DFT results

compound, symmetry, system, method, remark, result
Nb2Mo2S3Se5, Cm, "sheet, 1 layer", LDA, doubtful: the gap is so narrow that the bands may be crossed or inverted, computed smallest direct gap 0.164 eV
wurtz-kesterite Ag2FeSiS4, -, "Si-site In (In(Si)), sublattice concentration 1/4", LDA, doubtful: it includes the strain energy of another functional's geometry, substitution energy 0.5 eV
MgSc3Ir2, P4/mmm, "Ca substituting for Mg, 1 in 4", PBEsol, -, substitution energy 0.7 eV
Bi1 Pd1 S1, "P2_13, cubic", -, HSE06, -, density of states within about 0.4 eV of the Fermi level 0.319 states/eV per atom
AlBN2, Pc, "(010) surface, 5.6 Å film", LDA, doubtful: it includes the strain energy of another functional's geometry, surface energy 2.7 J/m²
Cs2 Sn1 Te4 Zn2(010) surface, "C2/m, monoclinic", 4.5-Å-thick slab, r2SCAN, -, electron affinity 2.7 eV
Nb1 Ta1 Ti3(110) surface, "C2/m, monoclinic", 6.4-Å-thick slab, PBEsol, -, surface energy 2.3 J/m²
Hg2 Ir1 Mo2 Ni3, "I4mm, tetragonal", -, RPA@r2SCAN, -, formation energy 0.1 eV per atom